Simulation summary

When a Hf atom (in C6H18HfN3; bonded to 2 N and 2 H, and to 2 Ge of the surface) of the adsorbed product of the step Hf(NMe2)3* → Hf(NMe2)2* + NMe2* (earlier: Hf(NMe2)4 dissociates at its bond to NMe2) on clean Ge(100)-p(2×2) surface with asymmetric dimers (areal coverage of 0.78 per square nanometer) is calculated with r²SCAN ΔSCF on r²SCAN+rVV10 geometries (remark: its lab check passed, but had no case like this; its calibration, in a metal, may not carry over; the product may have lower forms; less sure, as electrons probably drifted into a level that the hole pulls down; less sure for a transition metal in a compound), the binding energy E_b of the hafnium 4f7/2 level with respect to the vacuum level of the surface without adsorbates (calibrated to one measured line) is 20.86 eV. When a surface Hf atom (bonded to 6 O and H, and to C of the adsorbate; 1.5 Å below the adsorbate-free surface's top heavy atom) beside intact adsorbed ZrCp(NMe2)3 on clean (-111)-oriented monoclinic HfO2 surface (areal coverage of 0.76 per square nanometer) is calculated with HSE06 ΔSCF on r²SCAN+rVV10 geometries (remark: its lab check passed, but had no case like this; its calibration, in a metal, may not carry over; less sure for a transition metal in a compound), the binding energy E_b of the hafnium 4f7/2 level with respect to the vacuum level of the surface without adsorbates (calibrated to one measured line) is 21.59 eV. We ran PBEsol ΔSCF on r²SCAN+rVV10 geometries on a Hf atom (in C8H20HfN2; bonded to 2 N, and to 2 O of the surface) of the adsorbed product of the step O-Hf(NEt2)3* + H → O-Hf(NEt2)2* + HNEt2 (earlier: Hf(NEt2)4 binds at O-H and loses NEt2 as HNEt2) on α-cristobalite SiO2(101) with 4.9 single silanols per nm² (coverage 0.61 per nm²) (remark: its lab check passed, but had no case like this; its calibration, in a metal, may not carry over; the product may have lower forms; about the mean of a spin-split line; less sure for a transition metal in a compound) and found that its binding energy E_b of the hafnium 4f7/2 level with respect to the vacuum level of the surface without adsorbates (calibrated to one measured line) is 20.33 eV.